| Crystal | Space group | System | Functional | Remark | Result |
|---|---|---|---|---|---|
| antiparallel bilayer of Bi2SeTe2 in AbCaB CbAcB stacking | - | site order: bottom to top, uppercase = anion | HSE06 on r2SCAN+rVV10 geometries | not checked against measurements | average electrostatic potential at the top-layer atoms relative to the bottom-layer atoms 37.7 mV |
| 4-layer InSe with AbbA BccB CaaC AccA stacking | - | site order: bottom to top, uppercase = anion | rev-vdW-DF2 | not checked against measurements; sensitive to the choice of valence shells | interlayer adhesion energy per interface 15.75 meV/Å^2 |
| rutile cell of 16 TiO2 formula units with 1 Ti replaced with Nd and 1 H inserted interstitially | - | lowest-energy config. found, stress σ = 0, s.g. P1 | DD-PBE0 on r2SCAN+rVV10 geometries | not checked against measurements; the rutile cell is partly reconstructed; the rutile cell can't hold a distortion that may lower it; 4f levels left out | computed energy gap 3.21 eV |
| shorted capacitor of tetragonal (P4mm) BaTiO3 (001) between Ru(0001) electrodes | - | 11 cation planes thick, ending in TiO2, hcp Ru strained to fit the film, abrupt single-domain model, planes counted from the interface that the polarization points away from | r2SCAN+rVV10 | not checked against measurements | out-of-plane polar cation–anion displacement in cation layer 1 0.14 Å; out-of-plane polar cation–anion displacement in cation layer 2 0.05 Å; out-of-plane polar cation–anion displacement in cation layer 3 0.08 Å; out-of-plane polar cation–anion displacement in cation layer 4 0.06 Å; out-of-plane polar cation–anion displacement in cation layer 5 0.07 Å; out-of-plane polar cation–anion displacement in cation layer 6 0.05 Å |
| beta-Si3N4 | - | Si-Hf pair (SiN–HfSi), charge -2, spin 1/2, on the N site with 3 Si at a mean 1.74 Å, about C1 symmetry, nucleus: N with 3 Si at 1.74 to 1.75 Å, 2.79 Å from the atom with the most spin | r2SCAN on HSE06 geometries | in a test radical the isotropic part was over 25% off the all-electron value | a_iso(¹⁴N) 12.5 MHz; ¹⁴N anisotropic hyperfine constant b (A∥ = a + 2b) 2.21 MHz |
| 4H-SiC | - | O-Si pair (O_i–Si_C), 4H polytype, charge -1, spin 1/2, on the hexagonal site of C, about Cs symmetry, nucleus: O with 4 Si at 1.82 to 1.90 Å, part of the defect, 1.82 Å from the atom with the most spin | r2SCAN on HSE06 geometries | this charge is never the stable one; in a test radical the isotropic part was over 25% off the all-electron value | ¹⁷O isotropic hyperfine coupling constant -91.1 MHz; uniaxial hyperfine constant b of the oxygen-17 nucleus (A∥ = a + 2b) -24.7 MHz |
| the gas-phase protolysis SiCl3I + HI → SiCl2I2 + HCl | - | - | PW6B95-D3(BJ)//ωB97X-D3(BJ) | - | ΔH_rxn at 298 K 15.2 kJ/mol |
| monoclinic ZrO2 | P21/c | N on O's site next to Ta on Zr's site, charge -1, spin 1/2, on the O site with 4 Zr at a mean 2.21 Å, about C1 symmetry, nucleus: O with 2 Zr at 2.07 to 2.14 Å and 1 Ta at 2.10 Å, 2.1 Å from the atom with the most spin | DD-PBE0 on HSE06 geometries | - | ¹⁷O isotropic hyperfine coupling constant 2.67 MHz; uniaxial hyperfine constant b of the oxygen-17 nucleus (A∥ = a + 2b) -1.44 MHz; e²qQ/h for ¹⁷O -1.40 MHz; site spin magnetisation (Voronoi-cell integration) 0.017 electrons |